{"compound": "bare W(100)", "system": "one impact of a neutral 15 eV He atom, incident along the normal, on a line that passes 1.46 Å from W at the top and 1.59 Å from W at the top, slab at 0 K, at the moment of the greatest force on the projectile", "method": "RPBE on r²SCAN geometries", "remark": "not checked against measurements; one trajectory, not a mean", "relative potential energy (reference: substrate at rest, projectile far from the surface) [eV]": 13.75}
{"compound": "polar orthorhombic ZrO2", "system": "interstitial Mn atom", "method": "r²SCAN with HSE06 band edges", "remark": "a lower state may be missing", "zero-phonon line for electron capture in charge state +3 [eV]": 2.89, "relaxation energy E_rel (electron capture, initial charge +3) [eV]": 0.97, "average phonon energy ⟨ħω⟩ for electron trapping at a defect of charge +3 [meV]": 61, "Huang–Rhys factor (lower bound) for electron capture in the +3 charge state": 15.9, "classical barrier for electron capture by multiphonon emission at a center of charge +3 [eV]": 0.95, "emission FWHM at room temperature for electron capture in charge state +3 [eV]": 0.63}
{"compound": "clean Si(001)-2×1 having a lone antimony atom in the subsurface position just under the site", "system": "reaction PH3(g) → PH2* + H* (dissociative adsorption) at the two atoms of one dimer (bare Si and bare Si), 2.36 nm² simulation cell", "method": "r²SCAN+rVV10", "remark": "not checked against measurements", "E_ads of the unreacted molecule (negative = bound) [eV]": -1.32, "E_rxn (product vs. separated reactants) [eV]": -2.22}
{"compound": "short-circuited TaN(111)/Al0.75Y0.25N(0001)/TaN(111) capacitor with a wurtzite film and N-terminated electrodes", "system": "8 cation layers, ordered alloy whose minority cations form zigzag chains, rocksalt TaN pseudomorphic to the film, single ferroelectric domain, abrupt junctions", "method": "HSE06 band edges on the r²SCAN+rVV10 line-up", "remark": "this method missed its lab check; the electrode is strained by up to 7.8%; an electrode reconstructed", "electron barrier Φe at the interface with negative bound polarization charge [eV]": 1.11, "electron Schottky barrier height with polarization pointing toward the interface [eV]": 1.42, "hole barrier Φh at the interface with negative bound polarization charge [eV]": 2.88, "φBp at the interface where P points from the film into the electrode [eV]": 2.57}
{"compound": "gas-phase ion-pair formation e⁻ + i-C3F7I → CF3CICF3⁺ + F⁻ + e⁻", "system": "parent molecule: heptafluoro-2-iodopropane", "method": "B2GP-PLYP-D3(BJ)//ωB97X-D3(BJ)", "remark": "not checked against measurements", "minimum energy thermochemically required for the reaction at 0 K [eV]": 10.16}
{"compound": "clean (0001) surface of ruthenium", "system": "dicarbonyl(cyclopentadienyl)(ethyl)ruthenium adsorbed on a full inhibitor layer of butanethiol (bound by BuSH → C4H9S* + ½ H2; 5.7 per nm²), 1.57 nm² periodic slab model", "method": "r²SCAN+rVV10", "d_min(C_molecule–H_inhibitor) [Å]": 2.70, "h(Ru) of the precursor above the uppermost heavy atom of the unperturbed layer [Å]": 3.0, "Q_Bader(adsorbate) [e]": 0.00}
{"compound": "bixbyite In2O3", "space_group": "Ia-3", "system": "interstitial Zn, charge +2, no free-carrier scattering, 1e20 defects/cm³, 300 K, relaxation-time approximation", "method": "r²SCAN + T-matrix and Boltzmann transport", "remark": "this method missed its lab check on dopants that give free carriers; the defect's scattering is probably a little low", "frequency up to which the spectral thermal conductivity integrates to 50% of κ_lat [THz]": 1.2, "phonon MFP Λ at κ_cum/κL = 50% [nm]": 160}
{"compound": "loss of one H atom from adsorbed HCOOH to the Mo(110) surface, leaving HCOO* and H*, at a bromine precoverage of 5.3 atoms per nm²", "system": "periodic surface cell of 1.12 square nanometres", "method": "r²SCAN+rVV10//rev-vdW-DF2", "remark": "the same calculation in rev-vdW-DF2 missed its lab check on clean surfaces' barriers; the layer rearranges into a higher form than its reference, and a lower one may exist; any barrier to entering the layer is left out", "Ea,app (from the gas-phase reactant) [eV]": -0.70}
{"compound": "OH-terminated amorphous SiO2 (4.1 OH nm⁻²)", "system": "reaction O-H* + Mo(C6H6)2 → O-Mo(C6H6)(C6H6·H)* at a full inhibitor layer of bis(dimethylamino)dimethylsilane (bound by SiMe2(NMe2)2 + H* → SiC4H12N* + C2H7N; 2.1 per nm²), less one molecule per cell,, 1.45 nm² periodic slab model", "method": "r²SCAN+rVV10", "remark": "not checked against measurements; a structure isn't fully relaxed; one patch of a glass that a learned potential made; the reference layer relaxed to a lower form; the slab has a lower form", "E(adsorbed products) − E(separated reactants) [eV]": -0.37}
{"compound": "a-GaZnO (Ga:Zn = 1:1)", "system": "Zn atom (bonded to 4 O at 1.91 to 2.06 Å), non-defective cell, melt-quench realization 2", "method": "HSE06 on r²SCAN geometries", "remark": "such values missed their lab check; a learned potential made the glass; the sign means little, as η is near 1", "QCC C_Q for Zn-67 [MHz]": -22.0}
{"compound": "Mo2N", "space_group": "I41/amd", "system": "free-standing 0.64 nm thick (100) film, 3 atomic layers", "method": "PBEsol on rescaled r²SCAN geometries", "density of states at the Fermi level [states/(eV atom)]": 0.860}
{"compound": "amorphous InGaZnO4 cooled from the melt at 3 K/ps", "system": "In atom (bonded to 6 O; 3.93 Å from the defect) at an O vacancy holding one H (charge +1; as H on metal; the missing O was bonded to 3 In; nearest metals In at 1.9 Å, In at 2.2 Å, In at 2.3 Å, Ga at 2.9 Å and Ga at 3.5 Å)", "method": "LAK on r²SCAN geometries", "remark": "such values missed their lab check, which had only other elements; a learned potential made the glass", "indium-115 quadrupolar coupling C_Q [MHz]": -134}
{"compound": "gaseous MoCl3(NEtMe)", "system": "name: trichloro(ethylmethylamido)molybdenum", "method": "ωB97X-D3(BJ)", "q_Hirshfeld(Mo) [e]": 0.61, "lowest Cl Hirshfeld atomic charge [e]": -0.23, "maximum Cl partial atomic charge (Hirshfeld) [e]": -0.22, "net Hirshfeld charge on the ethylmethylamide ligand [e]": 0.08, "Mo Hirshfeld spin population": 1.60, "minimum Cl atomic spin population (Hirshfeld)": 0.09}
{"compound": "Si-I", "system": "substitutional Pd, charge +1, spin 1/2, about C3v symmetry, nucleus: Si with 4 Si at 2.35 to 2.36 Å, 5.85 Å from the atom with the most spin, mean of 3 alike", "method": "DD-PBE0 on HSE06 geometries", "remark": "the isotropic part lacks core polarization", "²⁹Si isotropic hyperfine coupling constant [MHz]": -6.65, "anisotropic HF interaction constant b for ²⁹Si (defined by A∥ = a + 2b) [MHz]": -1.66}
{"compound": "α-Al2O3", "space_group": "R-3c", "system": "Fe on Al's site, charge +1, spin 1, about C1 symmetry, nucleus: O with 3 Al at 1.88 to 2.01 Å and 1 Fe at 1.92 Å, 1.92 Å from the atom with the most spin", "method": "DD-PBE0 on HSE06 geometries", "isotropic ¹⁷O hyperfine constant A_iso [MHz]": 0.34, "A_dip(¹⁷O) (A∥ = A_iso + 2A_dip) [MHz]": 3.98, "e²qQ/h for ¹⁷O [MHz]": -4.15, "spin-up minus spin-down electron count in the atom's Voronoi cell [electrons]": -0.034}
{"compound": "monoclinic HfO2", "system": "interstitial F atom paired with an interstitial F atom, charge state -2", "method": "r2SCAN", "remark": "such values missed their lab check", "O 1s ΔBE (initial state, defective minus perfect crystal, 2-atom average at 1.3 Å from the defect center) [eV]": -0.58, "O 1s ΔBE (initial state, defective minus perfect crystal, 2-atom average at 3.4 Å from the defect center) [eV]": -0.53, "O 1s ΔBE (initial state, defective minus perfect crystal, 2-atom average at 5.1 Å from the defect center) [eV]": -0.52, "O 1s ΔBE (initial state, defective minus perfect crystal, 2-atom average at 5.3 Å from the defect center) [eV]": -0.69}